Task: estimate the ωB97M-V/SMD//B3LYP-D4 with no outer waters result for Ga(C4H13N3)(H2O)3³⁺ (aq) (octahedral, singlet, ligand bound by 3 amine N; ligand, in any protonation state: diethylenetriamine).
Answer: E_HOMO -11.367 eV, E(LUMO) (may correspond to a diffuse state) 0.259 eV, solvation energy ΔE_solv in implicit solvent -1799.1 kJ/mol and dipole moment (origin at the center of mass) 8.46 D

Task: estimate the ωB97M-V/SMD//B3LYP-D4 with no outer waters result for [As(C2O4)2(OH)2]⁻(aq) (octahedral, singlet, ligand bound by 4 carboxyl O; ligand, in any protonation state: oxalate).
Answer: E_HOMO -10.673 eV, E(LUMO) (may correspond to a diffuse state) 0.331 eV, solvation energy ΔE_solv in implicit solvent -223.1 kJ/mol and dipole moment (origin at the center of mass) 8.38 D

Task: estimate the ωB97M-V/SMD//B3LYP-D4 with no outer waters result for Ce(C6H15NO3)(H2O)5³⁺ (aq) (capped square antiprismatic, doublet, ligand bound by 3 alcohol OH and 1 amine N, protonated at coordinated alcohol O ×3; ligand, in any protonation state: triethanolamine).
Answer: E_HOMO -9.218 eV, E(LUMO) (may correspond to a diffuse state) 0.262 eV, solvation energy ΔE_solv in implicit solvent -1650.2 kJ/mol and dipole moment (origin at the center of mass) 6.59 D

Q: What does ωB97M-V/SMD//B3LYP-D4 with no outer waters give for the aqueous species Co(H3SiO4)2(H2O)4⁺ (octahedral, singlet, ligand bound by 2 O, protonated at O ×6; ligand, in any protonation state: silicate)?
A: The E_HOMO is -10.760 eV, the E(LUMO) (may correspond to a diffuse state) is -0.469 eV, the solvation energy ΔE_solv in implicit solvent is -390.2 kJ/mol and the dipole moment (origin at the center of mass) is 14.61 D.